Formula & Space group & Case & Theory & Remark & Franck-Condon photoionization energy for hole release from charge +5 [eV] \\
\hline
monoclinic hafnium(IV) oxide & P21/c & Te-for-O substitution, O site, CN = 4 (Hf), d_avg = 2.20 Å, M = 1 μB (q = +5), 0 μB (q = +4), metastable at q = +4 & DFT (r2SCAN) & it has rearranged away from the named sites; one charge is never the lowest (negative U); an unsure charge correction; the host also self-traps holes; such energies were too low in their lab check & 1.39 \\